Simulation summary

According to LDA, tetragonal TiNiSi2 in No. 123 has a density of states within about 0.4 eV of the Fermi energy of 0.512 states/eV per atom.
At the WC level, CsNa3 in P4/mmm shows a density of states within about 0.4 eV of the Fermi energy of 0.698 states/eV per atom.
At the WC level, germanium-site aluminum in orthorhombic TiGeSi in No. 44 (with 20% aluminum) shows a density of states within about 0.4 eV of the Fermi energy of 0.586 states/eV per atom.
At the PBEsol level, a neutral manganese antisite on the silicon site in tetragonal CaMnSi in No. 129 (24 atoms per supercell) (remark: doubtful) shows a density of states within about 0.4 eV of the Fermi energy of 0.819 states/eV per atom, a spin polarization near E_F of -18.42 %, a M_tot per cell of 12.02 Bohr magnetons and a max. atomic spin moment m_s of 1.840 Bohr magnetons.
According to PBE, Ir2PtNiSi4 in Pm has a density of states within about 0.4 eV of the Fermi energy of 0.248 states/eV per atom.
According to PBE, tetragonal Nb2W2Mo in No. 139 has a density of states within about 0.4 eV of the Fermi energy of 0.513 states/eV per atom.
At the PBEsol level, orthorhombic TiMnB in No. 69 shows a density of states within about 0.4 eV of the Fermi energy of 0.820 states/eV per atom.
At the LDA level, a neutral zirconium vacancy in C14 ZrAl2 (36 atoms per supercell) shows a density of states within about 0.4 eV of the Fermi energy of 0.372 states/eV per atom.
According to PBE, tetragonal CsTlIBr2 in No. 123 has a density of states within about 0.4 eV of the Fermi energy of 0.217 states/eV per atom.
At the r2SCAN level, tin-site vanadium in trigonal SnSi2Ge3 in No. 156 (on 1 of 4 sublattice sites) shows a density of states within about 0.4 eV of the Fermi energy of 0.156 states/eV per atom, a spin polarization near E_F of 30.73 %, a M_tot per cell of 1.588 Bohr magnetons and a max. atomic spin moment m_s of 1.872 Bohr magnetons.
At the PBE level, hexagonal Pd2Ge in No. 189 shows a density of states within about 0.4 eV of the Fermi energy of 0.237 states/eV per atom.
According to PBE+D3(BJ), selenium-site chlorine (site 1 of 3) in trigonal TaMoSSe3 in No. 156 (8.33% Cl doping, +1% biaxial strain in the (0001) plane) has a density of states within about 0.4 eV of the Fermi energy of 0.280 states/eV per atom.
At the PBE level, tin-site bismuth in rock salt SnP in No. 225 (on 1 of 16 sublattice sites) shows a density of states within about 0.4 eV of the Fermi energy of 0.332 states/eV per atom.
According to LDA, a neutral As vacancy (site 1 of 2) in In4NPAs2 in R3m (32-atom cell) has a density of states within about 0.4 eV of the Fermi energy of 0.154 states/eV per atom.
According to r2SCAN, a neutral N vacancy (next to 2 Hf, 1 Nb and 3 Ti) in HfTi2NbN4 in P-1 (32-atom cell) (remark: doubtful: the cells may differ in a second way, such as a distortion that only some of them made, so their differences needn't come from the stated change) has a density of states within about 0.4 eV of the Fermi energy of 0.386 states/eV per atom.
At the PBEsol level, rhombohedral Sr2Ir3O8 in No. 166 (remark: doubtful: the average over energy may be far from the value at the Fermi level itself, and can even change the other way) shows a density of states within about 0.4 eV of the Fermi energy of 0.459 states/eV per atom.